Simulation summary

| compound | space group | system | theory | remark | result |
|---|---|---|---|---|---|
| Mn4GeS8 | F-43m | (001) surface, 9.3 Å film | DFT-PBEsol | - | surface energy 0.30 J/m2 |
| Ga$_4$P$_2$AsSb | No. 115 | neutral antisite As on the P sublattice (As$_{\mathrm{P}}$), 32-atom supercell, referenced to the pure elements | hybrid DFT (HSE06) | doubtful: it includes the strain energy of another functional's geometry | formation energy 0.04 eV |
| YScAs | P4/nmm | - | PET-MAD-S 1.6 (machine-learned potential) | - | lowest optical phonon at the zone centre (negative if imaginary) 115.9 cm⁻¹ |
| RuIr$_4$ | No. 166 | - | hybrid DFT (HSE06) | doubtful: it includes the strain energy of another functional's geometry | formation energy 0.00 eV/atom |
| Ra2TeH2 | I4/mmm | - | DFT-PBEsol | - | lowest optical phonon at the zone centre (negative if imaginary) 58.14 cm⁻¹; mean electronic relative permittivity 5.909; long-wavelength refractive index (mean over directions) 2.431 |
| SnSi$_6$C$_2$Ge$_5$ | No. 160 | Pb-for-Si substitution (Pb$_{\mathrm{Si}}$) (site 5 of 6), 1/18 substitution | DFT (r2SCAN) | - | lattice constant a 3.788 Å; lattice constant c 65.22 Å; mean distance from the doped site to its 4 nearest neighbours 2.590 Å; change in volume per atom 1.980 % |
| Ca$_4$Pd$_2$N | No. 139 | - | rev-vdW-DF2 | - | density of states within about 0.2 eV of the Fermi level 0.495 states/eV per atom |
| V$_4$AuAsN$_2$ | No. 187 | - | DFT-PBEsol | - | density of states within about 0.2 eV of the Fermi level 0.786 states/eV per atom; shear modulus (Hill average) 94.23 GPa; Young's modulus (Hill average) 247.6 GPa; elastic constant C11 338.8 GPa; elastic constant C12 143.3 GPa; elastic constant C13 172.1 GPa |